{"compound": "NpLiKBr6", "space_group": "P-31c, no. 163", "method": "DFT-HSE06", "calculated VBM–CBM gap [eV]": 3.18}
{"compound": "Sc2CBi", "space_group": "R-3m", "method": "DFT-r2SCAN", "L* (CIELAB colour)": 76, "a* coordinate in CIELAB color space": -1, "b* (CIELAB color)": 1, "C*": 1}
{"compound": "Tb2SmRb3Te6", "space_group": "C2/m, no. 12", "method": "r2SCAN+rVV10 shifted to the HSE06 gap", "n(589 nm, E ⊥ ab)": 2.58, "real part of the refractive index for E ∥ b at 589 nm": 2.87, "index of refraction for a-polarized light (589 nm)": 2.87}
{"compound": "VTi2ScO6", "space_group": "P1, no. 1", "method": "DFT-HSE06", "calculated Eg (direct) [eV]": 1.85}